According to r2SCAN meta-GGA, NbGe$_6$ [I4/mmm] has a ρ of 6.57 g/cm^3, an energy relative to the most stable decomposition products of 373 meV/atom, a cohesive energy (E$_{coh}$) of 4.01 eV atom⁻¹ and a total DOS at the Fermi energy of 0.57 per eV per atom.
According to r2SCAN+rVV10, UReO$_6$ [P2$_1$2$_1$2$_1$] has a ρ of 6.89 g/cm^3, an energy relative to the most stable decomposition products of 46 meV/atom and a cohesive energy (E$_{coh}$) of 6.35 eV atom⁻¹.
According to r2SCAN meta-GGA, BeWN$_2$ [P6$_3$mc] has a ρ of 10.35 g/cm^3 and a cohesive energy (E$_{coh}$) of 6.25 eV atom⁻¹.
According to r2SCAN meta-GGA, HfMnNiZn2Ge4 [Amm2] has a ρ of 7.44 g/cm^3, an energy relative to the most stable decomposition products of 60 meV/atom, a cohesive energy (E$_{coh}$) of 3.89 eV atom⁻¹ and a total DOS at the Fermi energy of 0.20 per eV per atom.
According to r2SCAN+rVV10, BiIn$_3$Te$_6$ [P2$_1$/m] has a ρ of 5.98 g/cm^3, an energy relative to the most stable decomposition products of 20 meV/atom and a cohesive energy (E$_{coh}$) of 2.91 eV atom⁻¹.
At the r2SCAN meta-GGA level, Al$_2$Ge [Pmma] shows a ρ of 3.83 g/cm^3, an energy relative to the most stable decomposition products of 19 meV/atom, a cohesive energy (E$_{coh}$) of 3.67 eV atom⁻¹ and a total DOS at the Fermi energy of 0.27 per eV per atom.
At the r2SCAN meta-GGA level, Ho$_4$Ga$_2$AlSi$_2$ [Amm2] shows a ρ of 7.64 g/cm^3, an energy relative to the most stable decomposition products of 19 meV/atom and a total DOS at the Fermi energy of 0.46 per eV per atom.
According to r2SCAN meta-GGA, CaRu$_2$Se$_5$ [Pc] has a ρ of 6.43 g/cm^3, an energy relative to the most stable decomposition products of 218 meV/atom, a cohesive energy (E$_{coh}$) of 4.17 eV atom⁻¹ and a total DOS at the Fermi energy of 0.12 per eV per atom.
At the r2SCAN meta-GGA level, Ba$_3$SrCu$_2$Se$_4$ [P2$_1$] shows a ρ of 5.13 g/cm^3, an energy relative to the most stable decomposition products of 93 meV/atom, a cohesive energy (E$_{coh}$) of 4.40 eV atom⁻¹ and a total DOS at the Fermi energy of 0.06 per eV per atom.
At the r2SCAN+U level, Fe$_2$W$_2$O$_9$ [Cmc2$_1$] shows a ρ of 5.55 g/cm^3 and an energy relative to the most stable decomposition products of 75 meV/atom.
According to r2SCAN+U, NiFeInO$_4$ [Pc] has a ρ of 5.91 g/cm^3 and an energy relative to the most stable decomposition products of 96 meV/atom.
According to r2SCAN meta-GGA, Ti$_4$Cr$_2$SiC$_5$ [P6$_3$/mmc] has a ρ of 5.04 g/cm^3, an energy relative to the most stable decomposition products of 10 meV/atom, a cohesive energy (E$_{coh}$) of 6.40 eV atom⁻¹ and a total DOS at the Fermi energy of 0.28 per eV per atom.
According to r2SCAN meta-GGA, Al$_2$MoO$_6$ [Pbcn] has a ρ of 4.80 g/cm^3, an energy relative to the most stable decomposition products of 64 meV/atom and a cohesive energy (E$_{coh}$) of 6.03 eV atom⁻¹.
According to r2SCAN meta-GGA, Ti$_7$V$_6$N$_{12}$ [R$\bar{3}$] has a ρ of 5.68 g/cm^3, an energy relative to the most stable decomposition products of 23 meV/atom, a cohesive energy (E$_{coh}$) of 6.36 eV atom⁻¹ and a total DOS at the Fermi energy of 0.28 per eV per atom.
According to r2SCAN meta-GGA, Mo$_5$Si$_2$ [I4$_1$/amd] has a ρ of 8.45 g/cm^3, an energy relative to the most stable decomposition products of 332 meV/atom, a cohesive energy (E$_{coh}$) of 5.37 eV atom⁻¹ and a total DOS at the Fermi energy of 0.51 per eV per atom.
According to r2SCAN meta-GGA, Ruddlesden-Popper strontium orthotitanate has a ρ of 5.01 g/cm^3, an energy relative to the most stable decomposition products of -11 meV/atom and a cohesive energy (E$_{coh}$) of 6.15 eV atom⁻¹. Measurements on it find a density of 4.7 g/cm³.
According to r2SCAN+U, Ti3SiO6 [P212121] has a ρ of 3.94 g/cm^3 and an energy relative to the most stable decomposition products of 69 meV/atom.
According to r2SCAN meta-GGA, TiMo$_4$Ga$_2$ [Pmm2] has a ρ of 8.97 g/cm^3, an energy relative to the most stable decomposition products of 14 meV/atom, a cohesive energy (E$_{coh}$) of 4.96 eV atom⁻¹ and a total DOS at the Fermi energy of 0.46 per eV per atom.
At the r2SCAN meta-GGA level, YRhZnSi [P2$_1$2$_1$2$_1$] shows a ρ of 6.87 g/cm^3, an energy relative to the most stable decomposition products of 149 meV/atom, a cohesive energy (E$_{coh}$) of 4.69 eV atom⁻¹ and a total DOS at the Fermi energy of 0.43 per eV per atom.
At the r2SCAN meta-GGA level, MgTcO$_3$ [R$\bar{3}$] shows a ρ of 5.29 g/cm^3, an energy relative to the most stable decomposition products of 13 meV/atom and a cohesive energy (E$_{coh}$) of 5.48 eV atom⁻¹.
According to r2SCAN meta-GGA, VMoCoAgZnSi [P1] has a ρ of 8.42 g/cm^3, an energy relative to the most stable decomposition products of 91 meV/atom, a cohesive energy (E$_{coh}$) of 4.24 eV atom⁻¹ and a total DOS at the Fermi energy of 0.50 per eV per atom.
At the r2SCAN meta-GGA level, Nb$_3$N$_2$ [P6$_3$22] shows a ρ of 8.05 g/cm^3, a cohesive energy (E$_{coh}$) of 6.72 eV atom⁻¹ and a total DOS at the Fermi energy of 0.559 per eV per atom.
At the r2SCAN meta-GGA level, SrYGaTe$_4$ [P$\bar{1}$] shows a ρ of 4.85 g/cm^3, an energy relative to the most stable decomposition products of 70 meV/atom and a cohesive energy (E$_{coh}$) of 3.82 eV atom⁻¹.
According to r2SCAN+rVV10, MgZrTe$_3$ [P6$_3$/mmc] has a ρ of 4.88 g/cm^3, an energy relative to the most stable decomposition products of 261 meV/atom and a cohesive energy (E$_{coh}$) of 3.85 eV atom⁻¹.